Calculated properties

| formula | case | method | remark | result |
|---|---|---|---|---|
| BAs (F-43m) at 3.12% C occupancy of the As site (1.1×10²¹ C atoms per cm³) | periodic charge-neutral doping, pristine r2SCAN lattice constants, SOC not included | LAK on r2SCAN geometries | not checked against measurements | distance of E_F below the VB edge (undoped host, equal number of holes, jellium countercharge) 0.385 eV |
| C-substituted BAs (F-43m, 1.56% C occupancy on the As site, 5.7×10²⁰ cm⁻³) | periodic charge-neutral doping, pristine r2SCAN lattice constants, SOC not included | HSE06 on r2SCAN geometries | not checked against measurements | distance of E_F below the VB edge (undoped host, equal number of holes, jellium countercharge) 0.253 eV |
| AlAs (F-43m) at 6.25% Cd occupancy of the Al site (1.4×10²¹ Cd atoms per cm³) | periodic charge-neutral doping, pristine r2SCAN lattice constants, SOC not included | HSE06 on r2SCAN geometries | not checked against measurements | distance of E_F below the VB edge 0.192 eV; conduction band edge energy measured from the Fermi level 2.162 eV |
| InAlP2 in the P-4m2 structure with 12.5% Be occupancy of the In sublattice (1.4×10²¹ cm⁻³) | ordered alloy, neutral dopants in a periodic supercell, undoped r2SCAN lattice parameters, without SOC | TASK on r2SCAN geometries | not checked against measurements | distance of E_F below the VB edge 0.285 eV; conduction band edge energy measured from the Fermi level 2.877 eV |
| Be-substituted AlAs (F-43m, 3.12% Be occupancy on the Al site, 6.8×10²⁰ cm⁻³) | periodic charge-neutral doping, pristine r2SCAN lattice constants, SOC not included | DFT-r2SCAN | not checked against measurements | distance of E_F below the VB edge (undoped host, equal number of holes, jellium countercharge) 0.143 eV |
| GaP (F-43m) with Cd on 6.25% of the Ga sites (1.5×10²¹ cm⁻³) | periodic array of neutral dopants, at the undoped r2SCAN lattice, no spin-orbit coupling | TASK on r2SCAN geometries | not checked against measurements | distance of E_F below the VB edge 0.303 eV; conduction band edge energy measured from the Fermi level 2.597 eV |
| Cu-substituted CdTe (F-43m, 3.12% Cu occupancy on the Cd site, 4.5×10²⁰ cm⁻³) | periodically arranged neutral impurities, cell dimensions from r2SCAN+rVV10 for the undoped crystal, no spin-orbit interaction | LAK on r2SCAN geometries | not checked against measurements | distance of E_F below the VB edge 0.096 eV; conduction band edge energy measured from the Fermi level 1.392 eV |
| GaSb (F-43m) at 6.25% Zn occupancy of the Ga site (1.1×10²¹ Zn atoms per cm³) | periodically arranged neutral impurities, cell dimensions from r2SCAN+rVV10 for the undoped crystal, no spin-orbit interaction | LAK on r2SCAN geometries | not checked against measurements | distance of E_F below the VB edge (undoped host, equal number of holes, jellium countercharge) 0.387 eV |
| Sb-substituted CdTe (F-43m, 3.12% Sb occupancy on the Te site, 4.5×10²⁰ cm⁻³) | periodically arranged neutral impurities, cell dimensions from r2SCAN+rVV10 for the undoped crystal, no spin-orbit interaction | LAK on r2SCAN geometries | not checked against measurements | Fermi level penetration into the valence band (rigid bands of the pure host, same hole density) 0.126 eV; N(E_F) of the undoped host with rigid bands at the same hole concentration 5.5e+21 per eV per cm³ |